Simulation summary

Formula & Case & Functional & Remark & Result \\
\hline
vacant O site at the 180° domain wall lying in the (010) plane of the polar o-phase (Pca2₁) of HfO$_2$ & defect of charge 0 at the 3-coordinated O site (0.25, 0.75, 0.25) in paraelectric parent coordinates, one per 53 Å² of wall, tetragonal pattern unreversed, polar layers unshifted, oxygen staying within its cation tetrahedron as the wall advances & LDA on r²SCAN+rVV10 geometries & not checked against measurements & activation energy of the single wall step that crosses the defect, taken in the easier direction 0.100 eV; activation energy of the single wall step that crosses the defect, taken in the harder direction 0.100 eV; largest overall uphill energy for the domain wall to get past the defect, easier of the two directions 0.247 eV; largest overall uphill energy for the domain wall to get past the defect, harder of the two directions 0.247 eV; E$_b$ of the pristine domain wall (same wall area) 0.191 eV \\
La in place of Hf paired with a vacancy of O at the 180° domain wall on (010) in polar orthorhombic (Pca21) HfO2 & with the tetragonal pattern reversed and the polar layers in register, which is locally Pbca, charge +1, defect at (0, 0, 0) and (-0.25, -0.25, -0.25) of the non-polar parent's cell, 3-fold O site, one defect per 53 Å² of wall, wall moving with oxygen crossing the cation plane & HSE06 on r²SCAN+rVV10 geometries & not checked against measurements; the defect changes its form as the wall passes; a layer can be half reversed, so the wall's places are only nominal; uncorrected for its images' field, which can attract the wall & activation energy of the single wall step that crosses the defect, taken in the easier direction 0.774 eV; activation energy of the single wall step that crosses the defect, taken in the harder direction 1.967 eV; largest overall uphill energy for the domain wall to get past the defect, easier of the two directions 1.051 eV; largest overall uphill energy for the domain wall to get past the defect, harder of the two directions 2.203 eV \\
Cr in place of Ga at the 180° domain wall on (10-10) in wurtzite GaN & the zigzag inversion boundary IDB*, charge 0, one defect per 99 Å² of wall, wall moving held flat & PBEsol on r²SCAN+rVV10 geometries & not checked against measurements & activation energy of the single wall step that crosses the defect, taken in the easier direction 2.911 eV; activation energy of the single wall step that crosses the defect, taken in the harder direction 3.139 eV; largest overall uphill energy for the domain wall to get past the defect, easier of the two directions 3.571 eV; largest overall uphill energy for the domain wall to get past the defect, harder of the two directions 3.579 eV; E$_b$ of the pristine domain wall (same wall area) 3.305 eV \\
La in place of Hf at the 180° domain wall on (010) in polar orthorhombic (Pca21) Hf0.5Zr0.5O2 & with the tetragonal pattern kept and the polar layers in register, cations ordered in planes that alternate along c, at +1% biaxial strain across the polar axis, charge -1, defect at (0, 0, 0) of the non-polar parent's cell, one defect per 53 Å² of wall, wall moving with oxygen staying in its cation tetrahedron & PBEsol on r²SCAN+rVV10 geometries & not checked against measurements; uncorrected for its images' field, which can attract the wall & activation energy of the single wall step that crosses the defect, taken in the easier direction 0.077 eV; activation energy of the single wall step that crosses the defect, taken in the harder direction 0.294 eV; largest overall uphill energy for the domain wall to get past the defect, easier of the two directions 0.335 eV; largest overall uphill energy for the domain wall to get past the defect, harder of the two directions 0.415 eV \\
Zr substituting for Hf at the 180° domain wall on (100) in ferroelectric orthorhombic (Pca2_1) Hf$_{0.5}$Zr$_{0.5}$O$_2$ & tetragonal pattern preserved, polar layers aligned, layered cation ordering alternating along c, charge state 0, defect at (0, 0, 0) in the nonpolar parent cell, one defect per 51 Å² of wall area, wall motion with O remaining inside its cation tetrahedron & HSE06 on r²SCAN+rVV10 geometries & not checked against measurements; the fixed cell favours places midway through a step; depends on the cell's width & activation energy of the single wall step that crosses the defect, taken in the easier direction 0.253 eV; activation energy of the single wall step that crosses the defect, taken in the harder direction 0.253 eV; largest overall uphill energy for the domain wall to get past the defect, easier of the two directions 0.302 eV; largest overall uphill energy for the domain wall to get past the defect, harder of the two directions 0.305 eV \\
Zn_Ga at the 180° (10$\bar{1}$0) domain wall in wurtzite GaN & zigzag inversion domain boundary (IDB*), charge state q = -1, one defect per 99 Å² of wall, planar wall motion & HSE06 on r²SCAN+rVV10 geometries & not checked against measurements; uncorrected for its images' field, which can attract the wall & activation energy of the single wall step that crosses the defect, taken in the easier direction 3.404 eV; activation energy of the single wall step that crosses the defect, taken in the harder direction 3.592 eV; largest overall uphill energy for the domain wall to get past the defect, easier of the two directions 3.558 eV; largest overall uphill energy for the domain wall to get past the defect, harder of the two directions 3.592 eV \\
gadolinium replacing hafnium paired with a vacancy of oxygen at the 180-degree domain wall on (010) in polar orthorhombic (Pca21) HfO$_2$ & Pbca-type DW (tetragonal-mode reversal, no polar-layer shift), charge state +1, complex at (0, 0, 0) and (0.25, -0.25, -0.25) of the nonpolar parent, 3-coordinate O site, 53 Å² of DW per complex, DW migration with O crossing the cation plane & PBEsol on r²SCAN+rVV10 geometries & not checked against measurements; the defect partly reverses its neighbours; the defect changes its form as the wall passes; a layer can be half reversed, so the wall's places are only nominal; the defect's form is only metastable; a lower path may be missing; uncorrected for its images' field, which can attract the wall & activation energy of the single wall step that crosses the defect, taken in the easier direction 1.003 eV; activation energy of the single wall step that crosses the defect, taken in the harder direction 1.204 eV; largest overall uphill energy for the domain wall to get past the defect, easier of the two directions 1.228 eV; largest overall uphill energy for the domain wall to get past the defect, harder of the two directions 1.421 eV \\
Si_Al at the 180° (10$\bar{1}$0) domain wall in wurtzite AlN & zigzag inversion domain boundary IDB*, -2% biaxial strain in the basal plane, charge state +1, one defect per 92 Å² of wall area, wall kept planar as it moves & PBEsol on r²SCAN+rVV10 geometries & not checked against measurements; uncorrected for its images' field, which can attract the wall & activation energy of the single wall step that crosses the defect, taken in the easier direction 3.981 eV; activation energy of the single wall step that crosses the defect, taken in the harder direction 4.104 eV; largest overall uphill energy for the domain wall to get past the defect, easier of the two directions 3.996 eV; largest overall uphill energy for the domain wall to get past the defect, harder of the two directions 4.104 eV \\
Sc substituting for Hf at the 180° domain wall on (100) in ferroelectric orthorhombic (Pca2_1) HfO$_2$ & DW type: tetragonal pattern conserved with no polar-layer offset, charge: -1, defect position in nonpolar parent cell: (0, 0, 0), DW area per defect: 51 Å², DW motion: O stays in its cation tetrahedron & r²SCAN on r²SCAN+rVV10 geometries & not checked against measurements; the fixed cell favours places midway through a step; depends on the cell's width; uncorrected for its images' field, which can attract the wall & activation energy of the single wall step that crosses the defect, taken in the easier direction 0.304 eV; activation energy of the single wall step that crosses the defect, taken in the harder direction 0.307 eV; largest overall uphill energy for the domain wall to get past the defect, easier of the two directions 0.334 eV; largest overall uphill energy for the domain wall to get past the defect, harder of the two directions 0.336 eV \\
N substituting for O at the 180° domain wall on (010) in ferroelectric orthorhombic (Pca2_1) Hf$_{0.5}$Zr$_{0.5}$O$_2$ & with the tetragonal pattern reversed and the polar layers in register, which is locally Pbca, cations ordered in planes that alternate along c, at +1% biaxial strain across the polar axis, charge -1, defect at (0.25, 0.25, 0.25) of the non-polar parent's cell, 4-fold O site, one defect per 53 Å² of wall, wall moving with oxygen crossing the cation plane & HSE06 on r²SCAN+rVV10 geometries & not checked against measurements; uncorrected for its images' field, which can attract the wall & activation energy of the single wall step that crosses the defect, taken in the easier direction 0.898 eV; activation energy of the single wall step that crosses the defect, taken in the harder direction 0.930 eV; largest overall uphill energy for the domain wall to get past the defect, easier of the two directions 0.967 eV; largest overall uphill energy for the domain wall to get past the defect, harder of the two directions 1.008 eV \\
F in place of O at the 180° domain wall on (100) in tetragonal PbTiO3 & with a and b clamped to SrTiO3, charge +1, defect at (0.5, 0, 0.5) of the non-polar parent's cell, one defect per 65 Å² of wall, wall moving held flat & r²SCAN on r²SCAN+rVV10 geometries & not checked against measurements; uncorrected for its images' field, which can attract the wall & activation energy of the single wall step that crosses the defect, taken in the easier direction 0.448 eV; activation energy of the single wall step that crosses the defect, taken in the harder direction 0.448 eV; largest overall uphill energy for the domain wall to get past the defect, easier of the two directions 0.448 eV; largest overall uphill energy for the domain wall to get past the defect, harder of the two directions 0.448 eV \\
missing N atom at the 180° domain boundary on (10$\bar{1}$0) in wurtzite-phase GaN & zigzag inversion domain boundary (IDB*), charge state q = +3, one defect per 99 Å² of wall, planar wall motion & PBEsol on r²SCAN+rVV10 geometries & not checked against measurements; one structure has almost no gap; uncorrected for its images' field, which can attract the wall & activation energy of the single wall step that crosses the defect, taken in the easier direction 2.195 eV; activation energy of the single wall step that crosses the defect, taken in the harder direction 2.897 eV; largest overall uphill energy for the domain wall to get past the defect, easier of the two directions 3.761 eV; largest overall uphill energy for the domain wall to get past the defect, harder of the two directions 3.762 eV \\
Gd substituting for Hf at the 180° domain wall on (100) in ferroelectric orthorhombic (Pca2_1) Hf$_{0.5}$Zr$_{0.5}$O$_2$ & tetragonal pattern preserved, polar layers aligned, layered cation ordering alternating along c, charge state -1, defect at (0, 0, 0) in the nonpolar parent cell, one defect per 51 Å² of wall area, wall motion with O remaining inside its cation tetrahedron & HSE06 on r²SCAN+rVV10 geometries & not checked against measurements; the fixed cell favours places midway through a step; depends on the cell's width; uncorrected for its images' field, which can attract the wall & activation energy of the single wall step that crosses the defect, taken in the easier direction 0.021 eV; activation energy of the single wall step that crosses the defect, taken in the harder direction 0.021 eV; largest overall uphill energy for the domain wall to get past the defect, easier of the two directions 0.360 eV; largest overall uphill energy for the domain wall to get past the defect, harder of the two directions 0.361 eV \\
Ti substituting for Hf at the 180° domain wall on (010) in ferroelectric orthorhombic (Pca2_1) Hf$_{0.5}$Zr$_{0.5}$O$_2$ & Pbca-like wall with tetragonal mode reversed and polar layers in registry, layered cation order along c, q = 0, defect at (0, 0, 0) in the nonpolar parent cell, one defect per 53 Å² of wall, wall motion with O passing through the cation plane & HSE06 on r²SCAN+rVV10 geometries & not checked against measurements & activation energy of the single wall step that crosses the defect, taken in the easier direction 0.742 eV; activation energy of the single wall step that crosses the defect, taken in the harder direction 0.757 eV; largest overall uphill energy for the domain wall to get past the defect, easier of the two directions 0.905 eV; largest overall uphill energy for the domain wall to get past the defect, harder of the two directions 0.905 eV; E$_b$ of the pristine domain wall (same wall area) 0.849 eV \\
Sc_Al at the 180° (10$\bar{1}$0) domain wall in wurtzite AlN & zigzag inversion domain boundary (IDB*), charge state q = 0, one defect per 93 Å² of wall, planar wall motion & r²SCAN on r²SCAN+rVV10 geometries & not checked against measurements & activation energy of the single wall step that crosses the defect, taken in the easier direction 3.089 eV; activation energy of the single wall step that crosses the defect, taken in the harder direction 3.205 eV; largest overall uphill energy for the domain wall to get past the defect, easier of the two directions 3.184 eV; largest overall uphill energy for the domain wall to get past the defect, harder of the two directions 3.205 eV; E$_b$ of the pristine domain wall (same wall area) 3.110 eV \\
Cr_Al at the 180° (21$\bar{3}$0) domain wall in wurtzite AlN & IDB* structure, kink-kink separation 2.5 cells, kink-mediated wall motion using the existing kinks, defect charge state q = 0, areal density 1/(82 Å²) on the wall & HSE06 on r²SCAN+rVV10 geometries & not checked against measurements & activation energy of the single wall step that crosses the defect, taken in the easier direction 0.841 eV; activation energy of the single wall step that crosses the defect, taken in the harder direction 0.851 eV; largest overall uphill energy for the domain wall to get past the defect, easier of the two directions 1.242 eV; largest overall uphill energy for the domain wall to get past the defect, harder of the two directions 1.282 eV; E$_b$ of the pristine domain wall (same wall area) 1.011 eV \\
missing N atom at the 180° domain boundary on (10$\bar{1}$0) in wurtzite-phase AlN & zigzag inversion domain boundary IDB*, +2% biaxial strain in the basal plane, charge state +1, one defect per 93 Å² of wall area, wall kept planar as it moves & r²SCAN+rVV10 & not checked against measurements; uncorrected for its images' field, which can attract the wall & activation energy of the single wall step that crosses the defect, taken in the easier direction 2.185 eV; activation energy of the single wall step that crosses the defect, taken in the harder direction 2.396 eV; largest overall uphill energy for the domain wall to get past the defect, easier of the two directions 2.720 eV; largest overall uphill energy for the domain wall to get past the defect, harder of the two directions 2.735 eV \\
La substituting for Zr at the 180° domain wall on (010) in ferroelectric orthorhombic (Pca2_1) ZrO$_2$ & DW type: tetragonal pattern conserved with no polar-layer offset, charge: -1, defect position in nonpolar parent cell: (0, 0, 0), DW area per defect: 54 Å², DW motion: O stays in its cation tetrahedron & r²SCAN on r²SCAN+rVV10 geometries & not checked against measurements; the wall slides freely from some places; uncorrected for its images' field, which can attract the wall & activation energy of the single wall step that crosses the defect, taken in the easier direction 0.121 eV; activation energy of the single wall step that crosses the defect, taken in the harder direction 0.127 eV; largest overall uphill energy for the domain wall to get past the defect, easier of the two directions 0.261 eV; largest overall uphill energy for the domain wall to get past the defect, harder of the two directions 0.360 eV \\
Ta in place of Hf at the 180° domain wall on (010) in polar orthorhombic (Pca21) Hf0.5Zr0.5O2 & with the tetragonal pattern kept and the polar layers in register, cations ordered in planes that alternate along c, charge +1, defect at (0, 0, 0) of the non-polar parent's cell, one defect per 53 Å² of wall, wall moving with oxygen staying in its cation tetrahedron & HSE06 on r²SCAN+rVV10 geometries & not checked against measurements; uncorrected for its images' field, which can attract the wall & activation energy of the single wall step that crosses the defect, taken in the easier direction 0.300 eV; activation energy of the single wall step that crosses the defect, taken in the harder direction 0.355 eV; largest overall uphill energy for the domain wall to get past the defect, easier of the two directions 0.337 eV; largest overall uphill energy for the domain wall to get past the defect, harder of the two directions 0.355 eV \\
(Fe_Ti–V_O) defect associate at the 180° domain wall lying in the (100) plane of tetragonal PbTiO$_3$ & pseudomorphic to SrTiO$_3$ in a and b, two-site defect carrying charge +1 at (0.5, 0.5, 0.5) and (0.5, 0.5, 0) in the high-symmetry nonpolar cell, 1 per 65 Å² of DW, motion in the flat-wall approximation & PBEsol on r²SCAN+rVV10 geometries & not checked against measurements; the defect partly reverses its neighbours; uncorrected for its images' field, which can attract the wall & activation energy of the single wall step that crosses the defect, taken in the easier direction 0.189 eV; activation energy of the single wall step that crosses the defect, taken in the harder direction 0.191 eV; largest overall uphill energy for the domain wall to get past the defect, easier of the two directions 0.478 eV; largest overall uphill energy for the domain wall to get past the defect, harder of the two directions 0.577 eV \\
Al substituting for Hf at the 180° domain wall on (010) in ferroelectric orthorhombic (Pca2_1) HfO$_2$ & tetragonal order reversed and polar layers in registry across the DW (local Pbca structure), defect charge -1, site (0, 0, 0) of the nonpolar reference cell, 1 defect/53 Å² of DW, DW propagation by O displacement across the cation plane & LDA on r²SCAN+rVV10 geometries & not checked against measurements; uncorrected for its images' field, which can attract the wall & activation energy of the single wall step that crosses the defect, taken in the easier direction 0.681 eV; activation energy of the single wall step that crosses the defect, taken in the harder direction 0.861 eV; largest overall uphill energy for the domain wall to get past the defect, easier of the two directions 1.027 eV; largest overall uphill energy for the domain wall to get past the defect, harder of the two directions 1.032 eV \\
Sc_Al + O_N complex at the (21$\bar{3}$0)-plane 180° domain wall in wurtzite AlN & IDB*-type boundary kinked every 2½ cells, advancing by displacement of its kinks, defect in the +1 charge state occupying (0.333, 0.667, 0) and (0.333, 0.667, -0.5) of the non-polar parent structure's cell, 82 Å² of wall per defect & PBEsol on r²SCAN+rVV10 geometries & not checked against measurements; uncorrected for its images' field, which can attract the wall & activation energy of the single wall step that crosses the defect, taken in the easier direction 0.540 eV; activation energy of the single wall step that crosses the defect, taken in the harder direction 0.698 eV; largest overall uphill energy for the domain wall to get past the defect, easier of the two directions 1.137 eV; largest overall uphill energy for the domain wall to get past the defect, harder of the two directions 1.305 eV \\
Zr in place of Hf at the 180° domain wall on (010) in polar orthorhombic (Pca21) HfO2 & with the tetragonal pattern reversed and the polar layers in register, which is locally Pbca, charge 0, defect at (0, 0, 0) of the non-polar parent's cell, one defect per 53 Å² of wall, wall moving with oxygen staying in its cation tetrahedron & LDA on r²SCAN+rVV10 geometries & not checked against measurements & activation energy of the single wall step that crosses the defect, taken in the easier direction 1.968 eV; activation energy of the single wall step that crosses the defect, taken in the harder direction 1.975 eV; largest overall uphill energy for the domain wall to get past the defect, easier of the two directions 1.975 eV; largest overall uphill energy for the domain wall to get past the defect, harder of the two directions 1.975 eV; E$_b$ of the pristine domain wall (same wall area) 1.975 eV \\
F_N at the 180° (10$\bar{1}$0) domain wall in wurtzite GaN & zigzag inversion domain boundary (IDB*), charge state q = +2, one defect per 99 Å² of wall, planar wall motion & HSE06 on r²SCAN+rVV10 geometries & not checked against measurements; uncorrected for its images' field, which can attract the wall & activation energy of the single wall step that crosses the defect, taken in the easier direction 2.854 eV; activation energy of the single wall step that crosses the defect, taken in the harder direction 3.457 eV; largest overall uphill energy for the domain wall to get past the defect, easier of the two directions 3.801 eV; largest overall uphill energy for the domain wall to get past the defect, harder of the two directions 3.848 eV \\